{"formula": "NbWMo₁₄", "sg": "P4/mmm", "case": "neutral hydrogen in an interstitial position (Hᵢ), calculated in a cell of 32 atoms", "xc": "HSE03", "electronic DOS in a window of about ±0.4 eV centered on the Fermi energy [states/eV per atom]": 0.459}
{"formula": "PtZnIn", "case": "slab cut parallel to the (110) plane, approximately 11 Å thick, with Sn on the outermost In sites", "xc": "hybrid DFT (HSE06)", "WF [eV]": 4.41}
{"formula": "Ag₂Cu₂In (10-11) surface", "sg": "R-3m", "case": "10.0 Å thick", "xc": "DFT (r2SCAN)", "surface energy γ [J/m2]": 0.53}
{"formula": "BaAu₂O₂", "sg": "I4₁/amd", "case": "neutral hydrogen in an interstitial position (Hᵢ), 30-atom simulation cell, with respect to the elemental phases", "xc": "SevenNet-l3i5 (machine-learned potential)", "formation energy [eV]": 0.09}
{"formula": "TiNi3Si4", "sg": "Pmc21", "case": "neutral Ni vacancy (12-fold site), 32-atom cell, from the pure elements", "xc": "MACE-MPA-0 (machine-learned potential)", "formation energy [eV]": 1.69}
{"formula": "Mg₄NiCu₂", "sg": "R-3m", "xc": "DFT (r2SCAN)", "volume per atom [Å³/atom]": 16.6}
{"formula": "cinnabar-type HgSe", "sg": "P3221", "case": "Pt substituting for Hg, 1 in 12", "xc": "r2SCAN+rVV10", "ΔE_sub [eV]": 0.92}
{"formula": "YRh₃P", "sg": "I4mm", "case": "neutral rhodium-site vacancy (V_Rh) (12-fold site), 25-atom simulation cell, with respect to the elemental phases", "xc": "MACE-MPA-0 (machine-learned potential)", "formation energy [eV]": 1.76}
{"formula": "AsS (arsenic(II) sulfide)", "sg": "P2₁2₁2₁", "case": "substitutional phosphorus impurity at the sulfur site (P_S) (site 1 of 2), sublattice concentration 1/16", "xc": "r2SCAN+D3(BJ)", "ΔE_sub [eV]": 1.59}
{"formula": "Hf₂PdH₂", "sg": "I4/mmm", "case": "neutral hydrogen-site vacancy (V_H), calculated in a cell of 25 atoms", "xc": "DFT (r2SCAN)", "electronic DOS in a window of about ±0.4 eV centered on the Fermi energy [states/eV per atom]": 0.593}
{"formula": "Ag₂Al", "sg": "P4/nmm", "case": "substitutional platinum impurity at the silver site (Pt_Ag) (next to 12 Ag), sublattice concentration 1/16", "xc": "HISS", "remark": "doubtful", "electronic DOS in a window of about ±0.4 eV centered on the Fermi energy [states/eV per atom]": 0.298}
{"formula": "NbWRu₂O₈", "sg": "Pmmm", "case": "neutral ruthenium-site vacancy (V_Ru) (site 2 of 2), calculated in a cell of 36 atoms", "xc": "DFT-PBEsol", "electronic DOS in a window of about ±0.4 eV centered on the Fermi energy [states/eV per atom]": 0.599}
{"formula": "Cs₂Cd₂SPo₂", "sg": "C2/m", "xc": "PET-MAD-S 1.6 (machine-learned potential)", "shear modulus (VRH average) [GPa]": 8.20, "Young's modulus (Voigt–Reuss–Hill average) [GPa]": 21.22, "Poisson's ratio from the Hill-averaged bulk and shear moduli": 0.294, "vL (polycrystal) [km/s]": 2.223, "S-wave velocity of the polycrystalline material [km/s]": 1.200, "elastic Debye temperature θD [K]": 117.4}
{"formula": "BaCo₂Ga₉", "sg": "P6/mmm", "case": "neutral gallium-site vacancy (V_Ga) (10-fold site), calculated in a cell of 24 atoms", "xc": "hybrid DFT (HSE06)", "electronic DOS in a window of about ±0.4 eV centered on the Fermi energy [states/eV per atom]": 0.250}
{"formula": "In2Ga6As6BiP", "sg": "Pm", "xc": "r2SCAN-L", "electronic DOS in a window of about ±0.4 eV centered on the Fermi energy [states/eV per atom]": 0.057}
{"formula": "CuAgMnSiS4", "sg": "I-4", "xc": "DFT-PBEsol", "remark": "doubtful", "effective mass of electrons [m₀]": 3.10}
{"formula": "TaIrSi", "sg": "Pnma", "xc": "rev-vdW-DF2", "electronic DOS in a window of about ±0.4 eV centered on the Fermi energy [states/eV per atom]": 0.311}
{"formula": "Li₂BaMnV₂O₈", "sg": "P-3", "case": "neutral lithium-site vacancy (v_Li), calculated in a cell of 42 atoms", "xc": "DFT-PBEsol", "theoretical occupied-unoccupied gap [eV]": 0.064}
{"formula": "ordered Hf₀.₈Zr₀.₂C (001) surface", "sg": "I4/m", "case": "9.2 Å thick", "xc": "DFT (r2SCAN)", "electronic DOS in a window of about ±0.2 eV centered on the Fermi energy [states/eV per atom]": 0.137}
{"formula": "Ti₃GaC", "sg": "P4/mbm", "xc": "hybrid DFT (HSE06)", "theoretical band gap [eV]": 0.00}
{"formula": "Ca₄PbTe₅ (110) surface", "sg": "I4/mmm", "case": "9.5 Å thick", "xc": "hybrid DFT (HSE06)", "theoretical band gap [eV]": 1.75}
{"formula": "Ta5W4Ru", "sg": "P4/mmm", "case": "(110) surface, 6.8 Å film", "xc": "DFT-PBEsol", "WF [eV]": 4.86}
{"formula": "ordered CoSbTe₀.₇₅S₀.₂₅", "sg": "P1", "xc": "DFT (r2SCAN)", "ρ [g cm⁻³]": 7.873, "average distance from each atom to its closest neighbor [Å]": 2.485, "lattice constant a [Å]": 6.132, "lattice parameter b [Å]": 6.386, "lattice parameter c [Å]": 6.400, "mean nearest-neighbour (NN) distance of sulfur for a coordination number of 4 [Å]": 2.512}
{"formula": "TiNiSi₂ (100) surface", "sg": "P4/nmm", "case": "10.7 Å thick", "xc": "hybrid DFT (HSE06)", "WF [eV]": 4.48}
{"formula": "ordered Si₀.₅Ge₀.₅", "sg": "P1", "case": "neutral germanium-site vacancy (V_Ge) (site 2 of 7), 28-atom simulation cell, Ge-rich chemical potentials", "xc": "DFT-PBEsol", "remark": "doubtful: a label or description may not fit the structure that was computed", "formation energy [eV]": 2.86}
{"formula": "Cr4AgZnTe2Se6", "sg": "R3m", "xc": "r2SCAN+rVV10", "theoretical band gap [eV]": 0.00}
{"formula": "TiNbGaC", "sg": "P6₃mc", "case": "neutral gallium interstitial (Gaᵢ), calculated in a cell of 32 atoms", "xc": "hybrid DFT (HSE06)", "electronic DOS in a window of about ±0.4 eV centered on the Fermi energy [states/eV per atom]": 0.285}
{"formula": "ordered InGa₀.₅Al₀.₅S₃ (010) surface", "sg": "C2/c", "case": "7.8 Å thick", "xc": "HSE03", "theoretical band gap [eV]": 1.76}
{"formula": "WGeAs", "sg": "C2/m", "case": "(010) surface, 8.1 Å film", "xc": "HISS", "remark": "doubtful", "WF [eV]": 5.05}
{"formula": "VSiTe", "sg": "P4/nmm", "case": "ultrathin sheet, thickness 1 layer", "xc": "rVV10", "formation energy [eV per atom]": -0.16}
{"formula": "Zr₅TaC₂N₄", "sg": "P-6m2", "case": "neutral carbon-site vacancy (V_C), 48-atom simulation cell, with respect to the elemental phases", "xc": "DFT (r2SCAN)", "formation energy [eV]": 1.66}
{"formula": "BaSrSe2O6", "sg": "R-3", "case": "neutral H interstitial, 30-atom cell", "xc": "SOGGA11", "M_tot per cell [Bohr magnetons]": 1}